Simulation summary

Q: What does PBEsol give for a MnP-type PtSi(001) slab (11.8 Å film)?
A: The mean distance to the nearest neighbour is 2.406 Å, the distance between the film's outermost nuclei is 10.80 Å and the shortest distance between two atoms is 2.366 Å.

Q: What does r2SCAN+D3(BJ) give for a sheet of WNbS$_2$Te$_2$ (No. 8) (1 layer)?
A: The mean distance to the nearest neighbour is 2.525 Å, the height between the outermost atoms is 3.375 Å, the lattice constant a is 3.447 Å and the lattice constant b is 5.980 Å.

Q: What does r2SCAN give for a CuAg(110) slab (No. 129) (4.0 Å film)?
A: The mean distance to the nearest neighbour is 2.494 Å, the distance between the film's outermost nuclei is 2.092 Å and the shortest distance between two atoms is 2.349 Å.

Q: What does PBE give for a Sn$_2$Cd$_2$Ni$_3$(001) slab (No. 12) (14.7 Å film)?
A: The mean distance to the nearest neighbour is 2.572 Å, the distance between the film's outermost nuclei is 13.16 Å and the shortest distance between two atoms is 2.486 Å.

Q: What does PBEsol give for a ZrN(10$\bar{1}$0) slab (No. 194) (11.0 Å film)?
A: The mean distance to the nearest neighbour is 2.239 Å, the distance between the film's outermost nuclei is 9.474 Å and the shortest distance between two atoms is 2.168 Å.

Task: estimate the PBE result for a CoFeB(010) slab (No. 57) (10.1 Å film).
Answer: mean distance to the nearest neighbour 2.059 Å, distance between the film's outermost nuclei 9.058 Å and shortest distance between two atoms 1.869 Å

Q: What does PBEsol give for a sheet of CuSn3O4?
A: The mean distance to the nearest neighbour is 2.042 Å, the height between the outermost atoms is 2.388 Å, the lattice constant a is 5.342 Å, the mean distance from Sn to its 4 nearest neighbours is 2.228 Å and the mean distance from Cu to its 4 nearest neighbours is 1.930 Å.

Task: estimate the LDA result for the (110) surface of fluorite SrF2 (Fm-3m) (8.0 Å film).
Answer: mean distance to the nearest neighbour 2.388 Å, distance between the film's outermost nuclei 5.993 Å and shortest distance between two atoms 2.359 Å

Q: What does PBE give for a (001) film of Au (about 10 Å thick, with Cu for the outermost Au)?
A: The mean distance to the nearest neighbour is 2.704 Å, the height between the outermost atoms is 7.546 Å and the distance from a replaced site to the nearest atom of the rest of the film is 2.646 Å.

Q: What does PBE give for a SnGe$_2$Te$_3$(010) slab (No. 8) (8.6 Å film)?
A: The mean distance to the nearest neighbour is 2.867 Å, the distance between the film's outermost nuclei is 6.724 Å and the shortest distance between two atoms is 2.783 Å.

Task: estimate the PBEsol result for an AlIn$_3$N$_4$(11$\bar{2}$0) slab (No. 156) (8.6 Å film).
Answer: mean distance to the nearest neighbour 2.015 Å, distance between the film's outermost nuclei 7.236 Å and shortest distance between two atoms 1.800 Å

Task: estimate the PBE result for an In$_2$B(001) slab (No. 58) (5.7 Å film).
Answer: mean distance to the nearest neighbour 2.301 Å, distance between the film's outermost nuclei 3.868 Å and shortest distance between two atoms 2.230 Å